one Ta atom on free-standing pristine monolayer 1T-ZrS2 by RPBE on r2SCAN+rVV10 geometries (remark: the same calculation in r2SCAN+rVV10 missed its lab check; may not be converged) → binding energy (at its deepest site, against the free atom, positive if bound) 5.33 eV, energy relative to the free atom (at the transition state for passing through) -3.65 eV
tetragonal BaTiO3(001) film (space group P4mm) between two short-circuited SrO-terminated SrRuO3(001) electrodes, film: 25 cation layers, termination: TiO2, electrodes: SrRuO3 (cubic perovskite) strained to the film, model: abrupt single-domain by TASK on r2SCAN+rVV10 geometries (remark: the same calculation in HSE06 missed its lab check; a band edge is near the Fermi level in r2SCAN+rVV10, so carriers may spill into the film) → electron barrier (interface that the polarization points away from) 1.39 eV, electron barrier (interface that the polarization points toward) 0.37 eV, hole barrier (interface that the polarization points away from) 1.22 eV, hole barrier (interface that the polarization points toward) 2.24 eV
bare TiN(100), C atom (bonded to 3 H and C) of intact adsorbed BuOH, coverage 0.86 per nm² by r2SCAN on r2SCAN+rVV10 geometries (remark: the hole is probably overscreened in this small cell) → Bader charge of C (with the core hole, counting its charge) -1.17 e, adsorbate's gain of Bader electrons with the core hole (which overstates the charge transfer) 0.57
polar orthorhombic (Pca21) Hf0.5Zr0.5O2 with Fe on 6.25% of the cation sites and compensating vacancies on 1.56% of the O sites, stress-free, one quasi-random Hf15Zr15Fe2O63 cell by r2SCAN+rVV10 (remark: not checked against measurements) → Hill bulk modulus 194 GPa, Hill shear modulus 102 GPa
α-quartz SiO2 in P3_221, O_i, charge 0, atom: Si with 4 O at 1.61 to 1.62 Å, 4.3 Å from the defect by r²SCAN → Bader charge of Si (ground state) 3.23 e, change in the Bader charge of Si (from the perfect crystal) 0.00 e
amorphous InGaZnO4 cooled from the melt at 270 K/ps, O atom (bonded to 1 In and 2 Ga at 1.86 to 2.12 Å), defect-free, melt-quenched sample 6 by r²SCAN (remark: such values missed their lab check; a learned potential made the glass) → quadrupole coupling C_Q of ¹⁷O 5.53 MHz, field-gradient asymmetry η 0.52
gaseous WHCl, name: chlorohydridotungsten by PBE0-D3(BJ)//ωB97X-D3(BJ) (remark: not checked against measurements) → vertical ionization energy 8.41 eV, adiabatic ionization energy 8.22 eV, vertical electron affinity 0.99 eV, adiabatic electron affinity 1.42 eV, anion vertical detachment energy 2.07 eV
SrCu2Si2 in I4/mmm by r²SCAN (remark: not checked against measurements) → share of the projected density of states at the Fermi level (Si s orbitals) 5 %, share of the projected density of states at the Fermi level (Si p orbitals) 58 %, share of the projected density of states at the Fermi level (Si d orbitals) 1 %
vapor-phase conversion of Pt(CH3)2(CO) into Pt(SiH3)2(CH3)2(CO) via Si2H6 oxidative addition by PBE0-D3(BJ)//ωB97X-D3(BJ) (remark: the same calculation in ωB97M-V missed its lab check on activation energies) → activation enthalpy at 298 K (from separated reactants, singlet path) -57.7 kJ/mol
layered hexagonal (held flat) GaN with Y on 33.3% of the cation sites, clamped to the wurtzite phase's (0001) plane at +2% biaxial strain, one quasi-random Ga32Y16N48 cell by r²SCAN (remark: not checked against measurements) → lattice constant a 3.473 Å, lattice constant c 5.009 Å
amorphous In2O3 (a-In2O3), In atom (bonded to 5 O; 3.51 Å from the defect) at an O vacancy holding one H (charge +1; as H on metal; the missing O was bonded to 4 In; nearest metals In at 2.0 Å, In at 2.1 Å, In at 2.4 Å, In at 2.4 Å and In at 3.7 Å) by HSE06 on r2SCAN geometries (remark: such values missed their lab check, which had only other elements; a learned potential made the glass) → quadrupole coupling C_Q of ¹¹⁵In 284 MHz
oxygen vacancy near the a-SiO2/a-InGaZnO4 interface (model 2), mixed Ga/In/Zn coordination (1/2/1), 2.1 Å inside a-InGaZnO4 from interface 2 by TASK (remark: one site in one model; a metastable level in HSE06; the glass itself may hold the carrier; a charge may be bound only by the small cell; the same calculation in HSE06 missed its lab check) → transition level above valence band of amorphous InGaZnO4 (+1/0) 1.66 eV
amorphous HfO2 with 6.7 OH per 100 Å² of surface, reaction O-H* + HfCp2Me2 → O-Hf(C5H5)2Me* + CH4 (HfCp2Me2 = bis(cyclopentadienyl)dimethylhafnium) at a full inhibitor layer of aniline (bound by aniline + OH* → C6H6N* + H2O; 4.2 per nm²), 1.19 nm² surface unit cell, gas-phase pressure of 10 Pa by transition-state theory on r2SCAN+rVV10 (remark: not checked against measurements; from a constrained structure, not a true saddle; one patch of a glass that a learned potential made; with estimated vibrations) → log10 of the prefactor of the reaction from the adsorbed state in s⁻¹ (250 °C) 11.3, log10 of the rate constant of the reaction from the adsorbed state in s⁻¹ (250 °C) -44.9
in-layer Ni interstitial defect in free-standing ML 2H-WS2 by HSE06 → most stable charge with Fermi level in mid gap 0.00 e, highest stable charge 1 e, lowest stable charge 0.00 e
gas-phase reaction Pd(PMe3)3 → Pd(PMe3)2 + PMe3 by ωB97M(2)//PBE0-D3(BJ) (remark: not checked against measurements) → bond dissociation enthalpy at 298 K 87.9 kJ/mol
amorphous In-Zn oxide (In:Zn = 1:1), In atom (bonded to 6 O; 3.64 Å from the defect) at an O vacancy holding one H (charge +1; as H on metal; the missing O was bonded to 1 In and 3 Zn; nearest metals Zn at 1.9 Å, Zn at 2.0 Å, Zn at 2.1 Å, Zn at 2.7 Å and In at 3.0 Å) by LAK on r2SCAN geometries (remark: such values missed their lab check, which had only other elements; a learned potential made the glass; includes a lasting rearrangement of the glass) → quadrupole coupling C_Q of ¹¹⁵In -126 MHz